We ran r2SCAN+rVV10 on K$_4$AgBr$_6$ in P4/mnc, tetragonal and found that its electron density-of-states effective mass is 1.7 mₑ, its electron effective density of states (Nc) at 300 K is 5.4e+19 per cm³, its energy of the next same-spin conduction band above the lowest conduction band is 0.00 eV, its hole mass is 0.55 mₑ, its m$_{dh}$* is 3.5 mₑ and its N$_V$ (300 K) is 1.6e+20 per cm³.
We ran DFT-r2SCAN on KErO$_2$ in R-3m, rhombohedral and found that its bulk modulus B is 94 GPa.
When C10H23NO4 in P-1 is calculated with r2SCAN+rVV10, the electron density-of-states effective mass is 4.2 mₑ, the electron effective density of states (Nc) at 300 K is 2.1e+20 per cm³, the energy separation between the two lowest conduction bands is 0.14 eV, the m$_{dh}$* is 23 mₑ, the N$_V$ (300 K) is 2.8e+21 per cm³ and the energy separation between the two highest valence bands is 0.01 eV.
We ran r2SCAN with spin–orbit coupling on K3Na3HgF8 in R-3m and found that its r2SCAN gap with SOC is 3.69 eV.
We ran DFT-r2SCAN on Ca$_2$AuSi$_3$ in Fmmm, orthorhombic and found that its single-crystal elastic constant C11 is 215 GPa, its single-crystal elastic constant C12 is 22.0 GPa, its single-crystal elastic constant C13 is 60.7 GPa, its single-crystal elastic constant C22 is 105 GPa, its single-crystal elastic constant C23 is 21.5 GPa and its single-crystal elastic constant C33 is 216 GPa.
When double perovskite NiMnIn$_2$O$_6$ is calculated with r2SCAN+U, the modulus of elasticity in shear is 86.8 GPa, the modulus of elasticity is 227 GPa, the Poisson's coefficient ν is 0.31, the mass density is 7.00 g/cc, the bulk modulus is 189 GPa and the A^U is 0.20.
We ran DFT-HSE06 on RbLuSe$_2$ in R-3m, rhombohedral and found that its calculated band gap is 2.77 eV.
When C$_{17}$H$_{12}$FN$_3$OS$_2$ in P-1, triclinic is calculated with r2SCAN+rVV10, the energy separation between the two highest valence bands is 0.01 eV.
We ran DFT-r2SCAN on Rh$_2$Zn$_5$Ga in Pbam, orthorhombic and found that its 400–700 nm absorption cross section per volume of a sphere in water in the small-particle limit is 24 μm²/μm³ and its 700–1350 nm absorption cross section per volume of a sphere in water in the small-particle limit is 4.6 μm²/μm³.
When Ba$_3$Zn$_2$In$_3$ in Cmcm, orthorhombic is calculated with DFT-r2SCAN, the lightness in the CIE L*a*b* color space is 73, the redness (a*) is 2, the CIE 1976 b* coordinate is -6 and the C* (CIELAB color) is 6.
When Fe$_3$F$_8$·2H$_2$O in P-1, triclinic is calculated with r2SCAN+U, the μ_0M_s is 0.25 T.
When Rb2PuI4Br2 in C2/m is calculated with r2SCAN+U, the Rb 4p PDOS per atom integrated over occupied states is 6.0, the band center ε_4p − E$_{VBM}$ of occupied Rb states is -10.12 eV, the Pu 6d PDOS per atom integrated over occupied states is 2.4, the Pu 5f PDOS per atom integrated over occupied states is 5.0, the band center ε_5f − E$_{VBM}$ of occupied Pu states is -1.98 eV and the I 5p PDOS per atom integrated over occupied states is 5.3.
We ran DFT-HSE06 on Eu$_3$B$_2$S$_6$ in C2/c, monoclinic and found that its calculated direct band gap is 1.75 eV.
When CaHPO$_3$·H$_2$O in P2$_1$/c, monoclinic is calculated with r2SCAN+rVV10, the H–O nearest-neighbor distance is 0.98 Å, the H–P nearest-neighbor distance is 1.40 Å, the P–O nearest-neighbor distance is 1.52 Å and the Ca–O nearest-neighbor distance is 2.30 Å.
We ran DFT-r2SCAN on AgPdSbO4 in Imma and found that its electron effective mass along the b axis is 0.28 mₑ, its effective electron mass in the a direction is 0.43 mₑ and its electron m* (∥ c) is 0.53 mₑ.
We ran DFT-r2SCAN on SrPd$_3$Sb$_2$ in C2/m, monoclinic and found that its calculated band gap in the presence of spin-orbit coupling is 0.00 eV.